| Crystal | System | Theory | Remark | Result |
|---|---|---|---|---|
| reaction ReO(OH)(g) + e⁻ → ReO⁻(g) + OH(g) | - | r2SCAN-D4//ωB97X-D3(BJ) | not checked against measurements | thermodynamic energy threshold E_thr at 0 K 3.64 eV |
| the aqueous cleavage of the B-O bond of BF2-OSi(OH)3 (a cluster model of borosilicate glass) by HF | 3 further explicit waters, etchant at 1 mol/L, associative path | ωB97M-V/C-PCM//B3LYP-D4 | this method missed its lab check; in ωB97M-V/SMD it lies below a neighboring minimum, so is no barrier from that side | ΔG‡(TS1) vs. separated reactants (B–F formation + H transfer, 25 °C) 16.3 kJ/mol |
| Si0.5Ge0.5(100)-(2×1), with one F on each dimer atom | etch step F2(g) → F (on a further Ge) + F (on its neighbour Ge and a further Ge), with the surface's Ge-Ge parted (the first reaction of F2 near the Si-Ge back bond of (*Ge)(*Si)SiF2; once the site has reacted with 1 F2), at a site where one Si atom starts bonded to F at 1.59, F at 1.59, Si at 2.34, Ge at 2.38 Å, 1.22 nm² cell | rev-vdW-DF2//r2SCAN+rVV10 | not checked against measurements; one random arrangement of the alloy | reactant adsorption energy before reaction (negative means binding) -0.14 eV; reaction energy relative to the separated reactants -4.53 eV |
| fluorinated wurtzite ZnO(10-10) with 11.9 F/nm² | reaction Zn(Me2amd)2* → Zn vacancy + Zn(Me2amd)2(g) (Me2amd = N,N'-dimethylacetamidinate) at a top Zn atom (originally bonded to 4 F and 1 O), surface area of 1.34 nm² per cell | rev-vdW-DF2//r2SCAN+rVV10 | not checked against measurements; the surface is metastable, as it has a lower form | energy to desorb the etch product 2.97 eV |
| aqueous-phase reaction of NH2O⁻ with Si(OH)3-SiH3 (Si cluster model) that breaks the Si-Si bond | explicit solvation by 3 further H2O, 1 mol dm⁻³ etchant, by an associative mechanism | ωB97M-V/C-PCM//B3LYP-D4 | this method missed its lab check | free energy of the product complex with respect to the isolated reactants at 25 °C -123.8 kJ/mol |
| amorphous In-Ga-Zn oxide (In:Ga:Zn = 1:1:4) | In atom (neighbours O at 2.07, 2.08, 2.18, 2.19 and 2.23 Å; nearest metal Zn at 2.98 Å; 4.87 Å from the defect) at an O vacancy (charge +1; the missing O was bonded to 4 Zn; nearest metals Zn at 2.0 Å, Zn at 2.1 Å, Zn at 2.2 Å, Zn at 3.2 Å and Zn at 3.3 Å) | LAK on r2SCAN geometries | not checked against measurements; a learned potential made the glass; the isotropic part lacks core polarization; this form is never the stable one in HSE06 | ¹¹⁵In isotropic hyperfine coupling constant 55.8 MHz; smallest-magnitude principal value of the ¹¹⁵In hyperfine tensor 53.9 MHz; second-strongest principal hyperfine coupling to the indium-115 nucleus 54.2 MHz; principal ¹¹⁵In hyperfine coupling constant of greatest magnitude 59.3 MHz |
| bare NiSi(010), in the setting Pnma, whose b is the shortest axis | Cl atom (bonded to Zr, and to 2 Ni of the surface) of intact adsorbed ZrCl4, coverage 0.89 per nm² | r2SCAN ΔSCF on r2SCAN+rVV10 geometries | its lab check passed, but had no case like this; the thin slab distorts; the surface is metastable, as it has a lower form; a bond of the surface opens | Cl 2p3/2 BE (vs. EF, one-point calibration to experiment) 199.20 eV |
| I-precovered Rh(111) (3.0 I per nm²) with adsorbed CH2C(O)CHC(CH)O | in-plane cell area 1.01 nm² | rev-vdW-DF2 | - | shortest interfacial C–Rh bond, adsorbate C to surface Rh 2.04 angstrom; shortest interfacial O–Rh bond, adsorbate O to surface Rh 2.06 angstrom; longest carbon-carbon bond length in the adsorbate 1.50 angstrom; longest carbon-oxygen bond length in the adsorbate 1.31 angstrom |